Simulation summary

Compound	System	Theory	Remark	Stable charge q between the valence and conduction band edges of a-InGaZnO4 [e]
silicon substituting for gallium near the interface of amorphous SiO2 on amorphous InGaZnO4	2.5 Å into the amorphous InGaZnO4 from interface 1	HISS	one site in one model; shallow levels aren't counted	1